First-principles data

formula & space group & theory & remark & result \\
\hline
Ag$_{2}$DyTbO$_{4}$ & P$\bar{3}$m1, no. 164 & r²SCAN shifted to the HSE06 gap & 4f levels left out & photon energy at which the direct absorption coefficient reaches 1 μm⁻¹ 4.64 eV; calculated onset–gap separation (E$_{onset}$ − E$_{gap}$) 0.86 eV; photon energy at which the direct absorption coefficient reaches 10 μm⁻¹ 4.71 eV; linear absorption coefficient (direct transitions, 589 nm) 0.00 per μm; ideal solar cell efficiency for a 0.5 μm thick absorber with direct absorption only 0.0 % \\
In$_{4}$Ba$_{7}$ & P$\bar{6}$m2, no. 187 & DFT (r2SCAN) & - & saturation magnetization 0.008 T; P(E$_{F}$) 23 % \\
Sc5PdAg4 & P4/mmm & DFT (r2SCAN) & - & ε′(633 nm) -2.7; imaginary part of the relative permittivity at 633 nm 6.3 \\
AuSn$_{4}$Te$_{5}$ & I4/mmm & r²SCAN+rVV10 & - & plasma energy 3.76 eV; root-mean-square Fermi velocity 7.08 ×10⁵ m/s; ρ$_{0λ}$ product 25.5 ×10⁻¹⁶ Ω m²; min. plasma freq. 3.08 eV; largest principal plasma frequency 4.83 eV; resistivity scaling figure of merit ρλ for the best axis 16.8 ×10⁻¹⁶ Ω m² \\